Simulation summary

Q: What does r2SCAN give for Sb<sub>Cu</sub><sup>0</sup> in Cu<sub>4</sub>SnSb (F-43m) (supercell size: 24 atoms)?
A: The density of states within about 0.4 eV of the Fermi level is 0.336 states/eV per atom.

Q: What does optB88-vdW give for I substituting for S (site 4 of 4) in 6R-TaS2 (R3m) (1 in 16)?
A: The density of states within about 0.4 eV of the Fermi level is 0.565 states/eV per atom.

Q: What does LDA give for In<sub>Au</sub> in BaAuSn<sub>3</sub> (I4mm) (1 out of 5)?
A: The density of states within about 0.4 eV of the Fermi level is 0.367 states/eV per atom.

Q: What does HSEsol give for Cu<sub>Pt</sub> (next to 2 Mo, 6 Ni and 4 Pt) in MoPt<sub>6</sub>Ni<sub>5</sub> (Cmmm) (1 out of 18) (remark: doubtful: the cells may be in different spin or electronic states, so their differences needn't come from the stated change)?
A: The density of states within about 0.4 eV of the Fermi level is 0.398 states/eV per atom, the spin polarisation near the Fermi level is -12.13 %, the net spin moment of the cell is 15.51 μB and the largest spin moment on one atom is 1.298 μB.

Task: estimate the HSE06 result for V<sub>Se</sub><sup>0</sup> in Sc<sub>4</sub>As<sub>3</sub>Se (Cmmm) (supercell size: 32 atoms).
Answer: density of states within about 0.4 eV of the Fermi level 0.241 states/eV per atom

Q: What does HSE06 give for TaCo<sub>2</sub> (Fd-3m)?
A: The density of states within about 0.4 eV of the Fermi level is 0.805 states/eV per atom, the spin polarisation near the Fermi level is 11.18 % and the largest spin moment on one atom is 1.534 μB.

Q: What does WC give for Zr<sub>2</sub>TaNb<sub>2</sub>Fe (C2/m)?
A: The density of states within about 0.4 eV of the Fermi level is 0.917 states/eV per atom.

Q: What does r2SCAN give for Ru<sub>Fe</sub> in hcp Fe (P6<sub>3</sub>/mmc) (1 out of 36)?
A: The density of states within about 0.4 eV of the Fermi level is 1.089 states/eV per atom, the spin polarisation near the Fermi level is -56.59 % and the largest spin moment on one atom is 2.652 μB.

Task: estimate the PBEsol result for Ti<sub>2</sub>TaAlC<sub>2</sub> (P-3m1).
Answer: density of states within about 0.4 eV of the Fermi level 0.331 states/eV per atom

Q: What does r2SCAN+SOC give for HfTa<sub>2</sub>Nb<sub>3</sub>N<sub>6</sub> (P-6m2)?
A: The density of states within about 0.4 eV of the Fermi level is 0.213 states/eV per atom.

Q: What does r2SCAN+D4 give for La<sub>3</sub>Ag<sub>2</sub>Al<sub>7</sub> (R-3m)?
A: The density of states within about 0.4 eV of the Fermi level is 0.376 states/eV per atom.

Q: What does r2SCAN-L give for Re<sub>Ta</sub> in L12 TaRh<sub>3</sub> (1 out of 8)?
A: The density of states within about 0.4 eV of the Fermi level is 0.631 states/eV per atom.

Task: estimate the r2SCAN+rVV10 result for a neutral Pt vacancy (next to 2 Ni and 7 Y) in Y3Pt2Ni (P21/m) (24-atom cell).
Answer: density of states within about 0.4 eV of the Fermi level 0.652 states/eV per atom

Task: estimate the HSEsol result for a neutral Si vacancy in ZrWCoSi2 (I-4m2) (25-atom cell).
Answer: density of states within about 0.4 eV of the Fermi level 0.436 states/eV per atom, spin polarisation near the Fermi level -7.55 %, net spin moment of the cell 9.033 μB and largest spin moment on one atom 1.727 μB

Q: What does HSE06 give for Y<sub>Pd</sub><sup>0</sup> (next to 8 Au and 4 Pd) in YPd<sub>3</sub>Au<sub>4</sub> (C2/m) (supercell size: 32 atoms)?
A: The density of states within about 0.4 eV of the Fermi level is 0.320 states/eV per atom.

Task: estimate the v2-sregTM result for Sb substituting for P in Y4PSe2S (P2/m) (1 in 4).
Answer: density of states within about 0.4 eV of the Fermi level 0.394 states/eV per atom